Computed values

Crystal, System, Functional, Remark, Result
Si36O75H6 model of amorphous SiO2 with a 1:6 OH-to-Si ratio, "reaction Si-OH + HBr → Si-Br + H2O of one molecule with one Si-OH bond, single reaction site chosen for low E_product, 1.62 Å bond, first shell of attacked Si: 4 O, of leaving O: 1 H and 1 Si, θ(Si–O–H) = 118°", PBE0-D3(BJ) on r²SCAN+rVV10 geometries, "barely checked against measurements; the glass is a bond-switching model; probably about 0.2 eV too low, to judge by coupled cluster on molecules", transition-state energy relative to the gas-phase molecule and pristine glass 0.72 eV; activation energy E_a from the lowest-energy pre-reaction state at the bond 1.31 eV
"amorphous H12Si108 (a-Si:H, 10 at.% H)", "reaction Si-Si + HBr → Si-Br + H-Si of one molecule with one Si-Si bond, one 2.33 Å Si–Si′ bond selected for low TS energy, attacked Si with 4 Si nearest neighbors, leaving Si′ with 4, ∠Si–Si′–Si = 89°, 111°, 134° from this bond", PBE0-D3(BJ) on r²SCAN+rVV10 geometries, "barely checked against measurements; a learned potential made the glass; other bonds change too; some cells of the glass have a lower form; probably about 0.2 eV too low, to judge by coupled cluster on molecules; the attacked bond doesn't fully break", transition-state energy relative to the gas-phase molecule and pristine glass -0.13 eV
amorphous-phase TeO2, "reaction Te-O + H2O → Te-OH + H-O of one molecule with one Te-O bond, minimum from a search over such bonds", r²SCAN on r²SCAN+rVV10 geometries, "barely checked against measurements; a learned potential made the glass; probably about 0.2 eV too low, to judge by coupled cluster on molecules; the molecule may have easier ways to react; a higher saddle may lie on the way", transition-state energy relative to the gas-phase molecule and pristine glass 0.29 eV
amorphous-phase HfAl2O5, "reaction Hf-O + H2 → Hf-H + H-O of one molecule with one Hf-O bond, one typical site: 2.11 Å bond, attacked Hf with 8 O neighbors, leaving O with 2 Al and 1 Hf neighbors, angles to the bond 106° and 113°", PBE0-D3(BJ) on r²SCAN+rVV10 geometries, "barely checked against measurements; a learned potential made the glass; other bonds change too; probably about 0.2 eV too low, to judge by coupled cluster on molecules; the search is unsure in glasses with a metal; the attacked bond doesn't fully break", transition-state energy relative to the gas-phase molecule and pristine glass 2.16 eV; activation energy E_a from the lowest-energy pre-reaction state at the bond 0.93 eV
amorphous Hf2Si2O5N2, "reaction Si-O + NH3 → Si-NH2 + H-O of one molecule with one Si-O bond, at one 1.59 Å bond picked as typical, with the attacked Si bonded to 4 O, and the leaving O to 1 Si and 1 Hf at an angle of 129° to the bond", r²SCAN+rVV10, "barely checked against measurements; a learned potential made the glass; probably about 0.2 eV too low, to judge by coupled cluster on molecules; the search is unsure in glasses with a metal; the highest of 2 saddles; a higher saddle may lie on the way", transition-state energy relative to the gas-phase molecule and pristine glass 3.05 eV
θ-TaN(0001) with 1 ML NH on the bulk-continuation N sites, "reaction N-TaCl4* + H → N-TaCl3* + HCl (ligand's removal by a hydrogen atom; following N-H* + TaCl5 → N-TaCl4* + HCl; the grafted Ta is bonded to one N of the surface), 0.89 nm² supercell", r²SCAN+rVV10, not checked against measurements; its electronic state is in doubt, transition-state energy relative to the separated reactants 0.00 eV
amorphous-phase Ta2O5, "reaction Ta-O + H2S → Ta-SH + H-O of one molecule with one Ta-O bond, a single typical 2.02 Å bond between the attacked Ta (bound to 6 O) and the leaving O (bound to 2 Ta, bond angle 167°)", r²SCAN+rVV10, "barely checked against measurements; a learned potential made the glass; probably about 0.2 eV too low, to judge by coupled cluster on molecules; the search is unsure in glasses with a metal; the attacked bond doesn't fully break", transition-state energy relative to the gas-phase molecule and pristine glass 2.49 eV
amorphous InGaZnO4, "reaction In-O + H2 → In-H + H-O of one molecule with one In-O bond, at one 2.18 Å bond picked as typical, with the attacked In bonded to 5 O, and the leaving O to 1 Ga, 1 Zn and 1 In at angles of 114° and 126° to the bond", r²SCAN+rVV10, "barely checked against measurements; a learned potential made the glass; probably about 0.2 eV too low, to judge by coupled cluster on molecules; the search is unsure in glasses with a metal; reducing the cations instead may be far more favourable", transition-state energy relative to the gas-phase molecule and pristine glass 1.64 eV; activation energy E_a from the lowest-energy pre-reaction state at the bond 0.48 eV
amorphous-phase Si2N2O, "reaction Si-O + H2S → Si-SH + H-O of one molecule with one Si-O bond, average of 3 typical bonds", PBE0-D3(BJ) on r²SCAN+rVV10 geometries, "barely checked against measurements; a learned potential made the glass; probably about 0.2 eV too low, to judge by coupled cluster on molecules; at some sites the attacked bond doesn't fully break; at some sites a higher saddle may lie on the way", transition-state energy relative to the gas-phase molecule and pristine glass 3.26 eV
amorphous-phase La2Si2O7, "reaction Si-O + H2 → Si-H + H-O of one molecule with one Si-O bond, at one 1.59 Å bond between the attacked Si (bonded to 4 O) and the leaving O (bonded to 1 Si and 2 La, at 94° and 114° to the bond), selected for its low transition state", PBE0-D3(BJ) on r²SCAN+rVV10 geometries, "barely checked against measurements; a learned potential made the glass; other bonds change too; probably about 0.2 eV too low, to judge by coupled cluster on molecules; the search is unsure in glasses with a metal; the attacked bond doesn't fully break", transition-state energy relative to the gas-phase molecule and pristine glass 1.07 eV; activation energy E_a from the lowest-energy pre-reaction state at the bond 1.17 eV
amorphous-phase La2Hf2O7, "reaction Hf-O + H2 → Hf-H + H-O of one molecule with one Hf-O bond, at one 2.15 Å bond picked for a low transition state and for a low product, with the attacked Hf bonded to 6 O, and the leaving O to 2 Hf and 2 La at angles of 90°, 123° and 126° to the bond", r²SCAN+rVV10, "barely checked against measurements; a learned potential made the glass; other bonds change too; probably about 0.2 eV too low, to judge by coupled cluster on molecules; the search is unsure in glasses with a metal; the energy may include a settling of the glass", transition-state energy relative to the gas-phase molecule and pristine glass 0.52 eV
Si28B24N54C8H10 model of amorphous SiBCN with 8 at.% hydrogen, "reaction Si-N + CH3OH → Si-OCH3 + H-N of one molecule with one Si-N bond, for cleavage of one 1.84 Å bond chosen for its low transition- and final-state energies, with attack on Si bound to 4 N and the leaving N bridging 3 Si at 108° and 129° to the cleaved bond", r²SCAN on r²SCAN+rVV10 geometries, "barely checked against measurements; the glass is a bond-switching model; this glass's gap and easiest reactions may be those of defects; probably about 0.2 eV too low, to judge by coupled cluster on molecules", transition-state energy relative to the gas-phase molecule and pristine glass -0.23 eV; activation energy E_a from the lowest-energy pre-reaction state at the bond 0.42 eV
amorphous-phase GeSe2, "reaction Se-Se + H2 → Se-H + H-Se of one molecule with one Se-Se bond, at one 2.41 Å bond picked for a low transition state, with the attacked Se bonded to 1 Ge and 1 Se, and the leaving Se to 1 Se and 1 Ge at an angle of 96° to the bond", rev-vdW-DF2 on r²SCAN+rVV10 geometries, "barely checked against measurements; a learned potential made the glass; probably about 0.2 eV too low, to judge by coupled cluster on molecules", transition-state energy relative to the gas-phase molecule and pristine glass 1.29 eV; activation energy E_a from the lowest-energy pre-reaction state at the bond 1.14 eV
amorphous SiO2 (4.1 F nm⁻²), "etch step (*O)2SiF2 + Cl(g) → (*O)SiClF2 + *O• (Cl• breaking the Si-O back bond, from the Si side), initial first coordination shell of one Si: F at 1.56, 1.58 Å and O at 1.60, 1.61 Å, in-plane cell area 1.45 nm²", RPBE//r²SCAN+rVV10, "r2SCAN+rVV10 missed its lab check on barriers; a lower path may exist; one patch of a glass that a learned potential made; one site of one small amorphous model; semilocal DFT tends to lower or remove radicals' barriers; the surface is metastable, as it has a lower form; without the halogen atom's spin-orbit coupling", transition-state energy relative to the separated reactants 1.50 eV
fluorinated bixbyite In2O3(111) with 3.4 F/nm², "ligand transfer F* + HBr → Br* + HF, which hands Br to a top In atom (originally bonded to 3 O and 3 F), 1.78 nm² supercell", ωB97M-V//r²SCAN+rVV10, r2SCAN+rVV10 missed its lab check on barriers; a barrierless path may exist, transition-state energy relative to the separated reactants 0.26 eV; reverse activation energy from the adsorbed products 1.40 eV
amorphous-phase MgSiO3, "reaction Si-O + H2 → Si-H + H-O of one molecule with one Si-O bond, local environment of one typical 1.68 Å bond: 4 O around the attacked Si, 2 Si and 1 Mg around the leaving O, whose remaining bonds make 90° and 154° with that bond", r²SCAN+rVV10, "barely checked against measurements; a learned potential made the glass; probably about 0.2 eV too low, to judge by coupled cluster on molecules; the search is unsure in glasses with a metal", transition-state energy relative to the gas-phase molecule and pristine glass 2.46 eV; activation energy E_a from the lowest-energy pre-reaction state at the bond 2.54 eV
Si40O40N18C10H14 model of amorphous SiOCN with 11 at.% hydrogen, "reaction Si-O + CH3OH → Si-OCH3 + H-O of one molecule with one Si-O bond, for cleavage of one 1.63 Å bond selected for a low transition-state energy, where the attacked Si has 4 O neighbors and the departing O has 2 Si neighbors, with an Si–O–Si angle of 144°", rev-vdW-DF2 on r²SCAN+rVV10 geometries, "barely checked against measurements; the glass is a bond-switching model; probably about 0.2 eV too low, to judge by coupled cluster on molecules", transition-state energy relative to the gas-phase molecule and pristine glass 0.01 eV; activation energy E_a from the lowest-energy pre-reaction state at the bond 0.81 eV
amorphous-phase GeSe, "reaction Ge-Se + CH3OH → Ge-OCH3 + H-Se of one molecule with one Ge-Se bond, average of 3 typical bonds", rev-vdW-DF2 on r²SCAN+rVV10 geometries, "barely checked against measurements; a learned potential made the glass; probably about 0.2 eV too low, to judge by coupled cluster on molecules; many such bonds gave no path; at some sites a higher saddle may lie on the way; at some sites it includes a lasting rearrangement of the glass", transition-state energy relative to the gas-phase molecule and pristine glass 2.20 eV
"Si(111), with one Cl on each top Si atom", "etch step (*Si)3SiCl + Br(g) → (*Si)2SiBrCl + *Si• (Br• breaking the Si-Si back bond), 1.15 nm² cell", HSE06-D3(BJ)//r²SCAN+rVV10 with a ωB97M-V cluster correction, r2SCAN+rVV10 missed its lab check on barriers; semilocal DFT tends to lower or remove radicals' barriers; without the halogen atom's spin-orbit coupling, transition-state energy relative to the separated reactants 1.24 eV
hydrogenated amorphous silicon carbide (SiC:H) with 42% H (modelled as Si40C44H60), "reaction Si-CH3 + H2S → Si-SH + CH4 of one molecule with one Si-CH3 bond, at one 1.85 Å bond picked for a low transition state, with the attacked Si bonded to 4 C, and the leaving C to 3 H and 1 Si at angles of 105°, 111° and 116° to the bond", r²SCAN+rVV10, "barely checked against measurements; the glass is a bond-switching model; probably about 0.2 eV too low, to judge by coupled cluster on molecules", transition-state energy relative to the gas-phase molecule and pristine glass 1.91 eV; activation energy E_a from the lowest-energy pre-reaction state at the bond 1.83 eV
amorphous hydrogenated silicon carbonitride (a-SiCN:H) containing 21 at.% hydrogen (Si46N32C26H28 model), "reaction Si-N + H2 → Si-H + H-N of one molecule with one Si-N bond, one representative 1.81 Å bond, attacked Si coordinated by 3 N and 1 C, leaving N by 3 Si at 113° and 121° to that bond", rev-vdW-DF2 on r²SCAN+rVV10 geometries, "barely checked against measurements; the glass is a bond-switching model; other bonds change too; this glass's gap and easiest reactions may be those of defects; probably about 0.2 eV too low, to judge by coupled cluster on molecules", transition-state energy relative to the gas-phase molecule and pristine glass 2.49 eV; activation energy E_a from the lowest-energy pre-reaction state at the bond 1.87 eV
amorphous-phase Al2SiO5, "reaction Al-O + H2 → Al-H + H-O of one molecule with one Al-O bond, attack on Al bonded to 4 O, cleaving one typical 1.76 Å bond to O that links 3 Al, at 114° and 128° to that bond", r²SCAN on r²SCAN+rVV10 geometries, "barely checked against measurements; a learned potential made the glass; probably about 0.2 eV too low, to judge by coupled cluster on molecules; the search is unsure in glasses with a metal; the attacked bond doesn't fully break; a higher saddle may lie on the way", transition-state energy relative to the gas-phase molecule and pristine glass 2.65 eV; activation energy E_a from the lowest-energy pre-reaction state at the bond 2.56 eV
"B/P co-doped amorphous silica (3 B and 2 P per 14 Si, Si28B6P4O75 supercell)", "reaction Si-O + CH3OH → Si-OCH3 + H-O of one molecule with one Si-O bond, minimum from a search over such bonds", PBE0-D3(BJ) on r²SCAN+rVV10 geometries, "barely checked against measurements; the glass is a bond-switching model; probably about 0.2 eV too low, to judge by coupled cluster on molecules; includes a lasting rearrangement of the glass; a higher saddle may lie on the way", transition-state energy relative to the gas-phase molecule and pristine glass 0.11 eV
amorphous Si-O-C network in which 9% of the atoms are C and none are H (model stoichiometry Si42C10O64), "reaction Si-C + HCl → Si-Cl + H-C of one molecule with one Si-C bond, at a 1.89 Å scissile bond chosen as representative, where the attacked silicon has 2 O and 2 C ligands and the leaving carbon binds 4 Si, its other bonds at 84°, 103° and 112° to this one", r²SCAN+rVV10, "barely checked against measurements; the glass is a bond-switching model; other bonds change too; probably about 0.2 eV too low, to judge by coupled cluster on molecules", transition-state energy relative to the gas-phase molecule and pristine glass 4.23 eV; activation energy E_a from the lowest-energy pre-reaction state at the bond 2.73 eV
Si40O70 model of amorphous SiOₓ with x = 1.75, "reaction Si-O + HCl → Si-Cl + H-O of one molecule with one Si-O bond, at one 1.64 Å bond picked for a low product, with the attacked Si bonded to 3 O and 1 Si, and the leaving O to 2 Si at an angle of 139° to the bond", r²SCAN on r²SCAN+rVV10 geometries, "barely checked against measurements; the glass is a bond-switching model; probably about 0.2 eV too low, to judge by coupled cluster on molecules", transition-state energy relative to the gas-phase molecule and pristine glass 1.42 eV; activation energy E_a from the lowest-energy pre-reaction state at the bond 0.49 eV
amorphous-phase GeS2, "reaction Ge-S + H2 → Ge-H + H-S of one molecule with one Ge-S bond, attack on the Ge of an GeS4 unit at one 2.33 Å bond chosen for a low saddle point, leaving S shared by 3 Ge at 76° and 81° to that bond", rev-vdW-DF2 on r²SCAN+rVV10 geometries, "barely checked against measurements; a learned potential made the glass; probably about 0.2 eV too low, to judge by coupled cluster on molecules; a higher saddle may lie on the way", transition-state energy relative to the gas-phase molecule and pristine glass 0.61 eV; activation energy E_a from the lowest-energy pre-reaction state at the bond 0.66 eV
otherwise clean GaN(11-20), "reaction NH3(g) + C2H5* → NH2* + C2H6(g) (exchange with a surface group; the molecule's H atom bonds to the surface group's C atom, and the rest of the molecule stays on the surface) at a surface Ga atom, a neighbouring N bears H, 1.14 nm² cell", rev-vdW-DF2//r²SCAN+rVV10, not checked against measurements; the barrier may be largely the molecule's release from another site, transition-state energy relative to the separated reactants 0.16 eV; reverse activation energy from the adsorbed products 0.24 eV
organosilicate glass (SiCOH) with 25% of the bridging O atoms replaced by CH2 (Si32C16O48H32 supercell), "reaction Si-C + HBr → Si-Br + H-C of one molecule with one Si-C bond, single site chosen for a low-energy transition state: bond length 1.87 Å, Si under attack with 2 O and 2 C neighbors, departing C with 2 H and 2 Si neighbors and angles to the bond of 108°, 108° and 120°", r²SCAN on r²SCAN+rVV10 geometries, "barely checked against measurements; the glass is a bond-switching model; probably about 0.2 eV too low, to judge by coupled cluster on molecules", transition-state energy relative to the gas-phase molecule and pristine glass 1.26 eV; activation energy E_a from the lowest-energy pre-reaction state at the bond 1.15 eV
amorphous ZnSnO3, "reaction Zn-O + NH3 → Zn-NH2 + H-O of one molecule with one Zn-O bond, lowest found in a search over such bonds", r²SCAN+rVV10, "barely checked against measurements; a learned potential made the glass; probably about 0.2 eV too low, to judge by coupled cluster on molecules; the search is unsure in glasses with a metal; the energy may include a settling of the glass; a higher saddle may lie on the way", transition-state energy relative to the gas-phase molecule and pristine glass 0.67 eV
amorphous-phase WO3, "reaction W-O + H2S → W-SH + H-O of one molecule with one W-O bond, at one 1.7 Å bond picked for a low product, with the attacked W bonded to 4 O, and the leaving O to 1 W", rev-vdW-DF2 on r²SCAN+rVV10 geometries, "barely checked against measurements; a learned potential made the glass; its cells are open ones, with large voids; probably about 0.2 eV too low, to judge by coupled cluster on molecules; the search is unsure in glasses with a metal; the attacked bond doesn't fully break", transition-state energy relative to the gas-phase molecule and pristine glass 0.40 eV
amorphous Y2O3, "reaction Y-O + H2 → Y-H + H-O of one molecule with one Y-O bond, lowest found in a search over such bonds", PBE0-D3(BJ) on r²SCAN+rVV10 geometries, "barely checked against measurements; a learned potential made the glass; probably about 0.2 eV too low, to judge by coupled cluster on molecules; the search is unsure in glasses with a metal; the molecule may have easier ways to react", transition-state energy relative to the gas-phase molecule and pristine glass 0.16 eV
amorphous-phase Si4O5N2, "reaction Si-O + H2 → Si-H + H-O of one molecule with one Si-O bond, attack at the Si of one SiO2N2 unit, 1.63 Å bond taken as typical, leaving O shared by 2 Si with a bridging angle of 152°", r²SCAN on r²SCAN+rVV10 geometries, "barely checked against measurements; a learned potential made the glass; probably about 0.2 eV too low, to judge by coupled cluster on molecules; the highest of 2 saddles", transition-state energy relative to the gas-phase molecule and pristine glass 2.83 eV; activation energy E_a from the lowest-energy pre-reaction state at the bond 2.88 eV